First-principles data

compound & system & method & remark & result \\
\hline
gas-phase ligand exchange RuCp2 + AlH3 → RuHCp + AlH2Cp & - & PW6B95-D3(BJ)//ωB97X-D3(BJ) & not checked against measurements & enthalpy of reaction at 298 K 272.8 kJ mol⁻¹ \\
gas-phase reaction La(dmap)3 + H2O → La(OH)(dmap)2 + Hdmap & dmap: 1-dimethylamino-2-propoxo & r2SCAN-D4//PBE0-D3(BJ) & not checked against measurements & reaction enthalpy at 298 K 44.9 kJ mol⁻¹ \\
abstraction reaction IrF$_{6}$ + SiCl$_{3}$ → IrF$_{5}$ + SiCl$_{3}$F in the gas phase & - & PBE0-D3(BJ)//ωB97X-D3(BJ) & the same calculation in ωB97M-V missed its lab check on transition metals' reaction enthalpies; a ground state's spin is unsure; strong spin-orbit coupling is left out & enthalpy of reaction at 298 K -290.2 kJ mol⁻¹ \\
gas-phase reaction Hf(NMe2)(OMe)3 → HfH(OMe)3 + MeN=CH2 & - & ωB97M(2)//PBE0-D3(BJ) & not checked against measurements & reaction enthalpy at 298 K 184.3 kJ mol⁻¹ \\